* Ti3Mn8Al (#156), Hf dopant on a Ti site (next to 3 Al, 12 Mn and 1 Ti), 1 in every 9 substituted: DFT (LDA) density of states within about 0.4 eV of the Fermi energy 1.180 states/eV per atom
* NbW3MoC5 (#156), neutral Mo-site vacancy, calculated in a cell of 40 atoms: hybrid DFT (HSE06) density of states within about 0.4 eV of the Fermi energy 0.213 states/eV per atom
* diplatinum silicide (#157), Ca dopant on a Pt site (4-fold site), 1 in every 18 substituted: DFT (PBEsol) density of states within about 0.4 eV of the Fermi energy 0.301 states/eV per atom
* La2PdCu3Zn4 (#115), Au dopant on a Cu site (5-fold site), 1 in every 12 substituted: SG4 density of states within about 0.4 eV of the Fermi energy 0.673 states/eV per atom
* Sr4In2N (I41/amd), Hf substituting for Sr (13-fold site), 1 in 16: vdW-DF3-opt2 density of states within about 0.4 eV of the Fermi energy 0.397 states/eV per atom
* Ti5In3 (#65), neutral In-site vacancy (next to 2 In and 10 Ti), calculated in a cell of 32 atoms: DFT (LDA) density of states within about 0.4 eV of the Fermi energy 1.287 states/eV per atom
* NiAgCu2Al6 (#156): DFT (PBEsol) density of states within about 0.4 eV of the Fermi energy 0.266 states/eV per atom
* body-centered cubic molybdenum: hybrid DFT (HSE06) density of states within about 0.4 eV of the Fermi energy 0.492 states/eV per atom
* LaNiAl (#14), Si dopant on an Al site, 1 in every 8 substituted: r2SCAN+SOC density of states within about 0.4 eV of the Fermi energy 0.546 states/eV per atom
* Ta6NbN7 (#6): MS-B86bl density of states within about 0.4 eV of the Fermi energy 0.058 states/eV per atom
* YPd3Ga4 (#123): r2SCAN+SOC density of states within about 0.4 eV of the Fermi energy 0.454 states/eV per atom
* WCrB (#62), neutral W-site vacancy, calculated in a cell of 24 atoms: HSE12 density of states within about 0.4 eV of the Fermi energy 0.326 states/eV per atom